DFT results

Formula  System  Method  Remark  Result
CoCp2 adsorbed on fluorinated β-Ga2O3(010), with 2.9 terminal F and 8.7 bridging F per nm²  coverage 0.73 per nm², intact  r²SCAN+rVV10  not checked against measurements; the surface is metastable, as it has a lower form; a bond of the surface opens  E_ads (negative for stable adsorption) -1.99 eV
amorphous gallium zinc oxide with an atomic Ga:Zn ratio of 1:5  O atom (bonded to 1 Ga and 2 Zn; 2.79 Å from the defect) at an O vacancy (charge 0; the missing O was bonded to 4 Zn; nearest metals Zn at 1.5 Å, Zn at 1.8 Å, Zn at 1.9 Å, Zn at 2.5 Å and Zn at 3.3 Å)  LAK on r²SCAN geometries  such values missed their lab check; a learned potential made the glass  ¹⁷O C_Q 5.31 MHz